Simulation summary

* AlCu<sub>5</sub>Ni<sub>6</sub> [No. 71], -1% uniaxial strain parallel to [010]: DFT-r2SCAN longest Ni–neighbour distance in the first coordination sphere 2.546 Å, avg. transverse strain ε<sub>T</sub> 0.451 %
* Ni3Cu2Zn3 [Immm], +3% biaxial strain in the (001) plane: DFT-r2SCAN longest Ni–neighbour distance in the first coordination sphere 2.949 Å, (001) out-of-plane strain -1.962 %
* FePtPdNi [Pmm2], -2.4% biaxial strain in the (100) plane: DFT-PBEsol longest Ni–neighbour distance in the first coordination sphere 2.672 Å, (100) out-of-plane strain 2.799 %
* GeNiZr [No. 62]: DFT-r2SCAN longest Ni–neighbour distance in the first coordination sphere 3.121 Å
* γ-MoNi<sub>3</sub>: DFT-r2SCAN longest Ni–neighbour distance in the first coordination sphere 2.571 Å
* Cu<sub>2</sub>IrNi [No. 12], +2% (100) biaxial strain: DFT-r2SCAN longest Ni–neighbour distance in the first coordination sphere 2.617 Å, (100) out-of-plane strain -1.483 %
* HfTiPt3Ni3 [Fmmm]: DFT-r2SCAN longest Ni–neighbour distance in the first coordination sphere 2.763 Å
* Ca<sub>8</sub>Ni<sub>3</sub>Pt [No. 6], -1.6% uniaxial strain parallel to [001]: DFT-r2SCAN longest Ni–neighbour distance in the first coordination sphere 2.539 Å, avg. transverse strain ε<sub>T</sub> 0.364 %
* RhNiAgIn3 [Amm2]: DFT-r2SCAN longest Ni–neighbour distance in the first coordination sphere 2.813 Å
* AgNi<sub>3</sub>SbSn<sub>2</sub> [No. 8], -3% (100) biaxial strain: DFT-r2SCAN longest Ni–neighbour distance in the first coordination sphere 2.918 Å, (100) out-of-plane strain 4.274 %
* AgIn<sub>4</sub>Ni<sub>7</sub> [No. 44], 5 GPa: DFT-r2SCAN longest Ni–neighbour distance in the first coordination sphere 2.979 Å, ΔV/V<sub>0</sub> -3.172 %